{"formula": "SiO2 on Si0.5Ge0.5(001) biaxially strained to the Si lattice constant", "case": "interstitial H (charge 0; spin moment 1 μB; 1.8 Å into the amorphous SiO2 from the interface; nearest its centre are H at 0.0 Å, Si at 1.5 Å and O at 2.5 Å) in a stack", "xc": "PBEsol on HSE06 geometries", "remark": "atoms' shifts narrowly missed their lab check; one small model of the interface; the alloy is an ordered stand-in", "defect-induced initial-state Si 2p CLS of a single atom at 1.5 Å from the centre of the defect [eV]": -0.50, "defect-induced ΔEB(O 1s) (initial state, one atom 2.5 Å from the defect center, lower of 2 distinct values there) [eV]": -0.22, "defect-induced O 1s XPS binding energy shift in the initial-state approximation, averaged over the 3 atoms forming the higher-valued of 2 sets located 2.5 Å from the center of the defect [eV]": 0.00, "defect-induced initial-state Si 2p CLS of a single atom at 2.6 Å from the centre of the defect [eV]": 0.09, "defect-induced initial-state Ge 2p CLS of a single atom at 2.7 Å from the centre of the defect [eV]": -0.17, "defect-induced initial-state O 1s CLS of a single atom at 2.7 Å from the centre of the defect [eV]": 0.20}
{"formula": "Al2O3 on (001) silicon", "case": "O vacancy with added 2 H (charge 0; 0.2 Å into the Si from the interface; nearest its centre are Si at 1.0 Å, H at 1.4 Å and O at 1.4 Å) in a stack", "xc": "PBEsol on HSE06 geometries", "remark": "atoms' shifts narrowly missed their lab check; one small model of the interface; includes a wider rearrangement of the stack", "defect-induced initial-state Si 2p CLS of a single atom at 1.0 Å from the centre of the defect [eV]": -0.41, "defect-induced initial-state O 1s CLS of a single atom at 1.4 Å from the centre of the defect [eV]": 1.04, "defect-induced initial-state Si 2p CLS of a single atom at 2.5 Å from the centre of the defect [eV]": 0.09, "defect-induced initial-state Al 2p CLS of a single atom at 2.6 Å from the centre of the defect [eV]": 0.10, "defect-induced ΔEB(Si 2p) (initial state, one atom 2.7 Å from the defect center, lower of 2 distinct values there) [eV]": -1.04, "initial-state ΔBE(Si 2p) due to the defect (single atom, higher ΔBE of 2 site types 2.7 Å from defect center) [eV]": -0.02}
{"formula": "SiO2 on Si3N4", "case": "Si dangling bond (backed by three N) with Al in place of the Si (charge -1; spin moment 1 μB; 2.1 Å into the amorphous Si3N4 from the interface; nearest its centre are Al at 0.0 Å, N at 1.8 Å and N at 1.9 Å) in a stack", "xc": "PBEsol on HSE06 geometries", "remark": "atoms' shifts narrowly missed their lab check; one small model of the interface", "defect-induced Si 2p XPS binding energy shift in the initial-state approximation for an atom located 3.2 Å from the center of the defect, ranked 2nd of the 3 types there in descending order of value [eV]": -0.88, "defect-induced initial-state Si 2p binding-energy shift for one atom 3.2 Å from the defect center (highest value among 3 site types at that distance) [eV]": -0.82, "defect-induced initial-state O 1s CLS of a single atom at 3.4 Å from the centre of the defect [eV]": -0.64, "defect-induced initial-state N 1s CLS of a single atom at 3.4 Å from the centre of the defect [eV]": -0.68, "defect-induced ΔEB(N 1s) (initial state, one atom 3.5 Å from the defect center, lower of 2 distinct values there) [eV]": -0.68, "initial-state ΔBE(N 1s) due to the defect (single atom, higher ΔBE of 2 site types 3.5 Å from defect center) [eV]": -0.53}
{"formula": "SiO2 on (110) silicon", "case": "Si dangling bond (backed by two O and one Si) with added Cl (charge 0; 1.8 Å into the amorphous SiO2 from the interface; nearest its centre are Cl at 1.0 Å, Si at 1.0 Å and O at 2.1 Å) in a stack", "xc": "PBEsol on HSE06 geometries", "remark": "atoms' shifts narrowly missed their lab check; one small model of the interface", "defect-induced initial-state Si 2p CLS of a single atom at 1.0 Å from the centre of the defect [eV]": 0.61, "defect-induced initial-state O 1s CLS of a single atom at 2.1 Å from the centre of the defect [eV]": 0.09, "defect-induced initial-state O 1s CLS of a single atom at 2.2 Å from the centre of the defect [eV]": 0.19, "defect-induced initial-state Si 2p CLS of a single atom at 2.8 Å from the centre of the defect [eV]": 0.14, "defect-induced initial-state Si 2p CLS of a single atom at 3.3 Å from the centre of the defect [eV]": 0.03, "defect-induced initial-state O 1s CLS of a single atom at 3.3 Å from the centre of the defect [eV]": -0.06}
{"formula": "HfO2 on (001) silicon", "case": "Si dangling bond (backed by two Si and one O) with P in place of the Si (charge -2; 0.4 Å into the Si from the interface; nearest its centre are P at 0.0 Å, Si at 2.2 Å and Si at 2.2 Å) in a stack", "xc": "PBEsol on HSE06 geometries", "remark": "atoms' shifts narrowly missed their lab check; one small model of the interface; includes a wider rearrangement of the stack", "defect-induced initial-state Si 2p CLS of a single atom at 3.9 Å from the centre of the defect [eV]": -0.28, "defect-induced initial-state Hf 4f CLS of a single atom at 4.0 Å from the centre of the defect [eV]": -0.13, "defect-induced initial-state Si 2p CLS of a single atom at 4.0 Å from the centre of the defect [eV]": -0.24}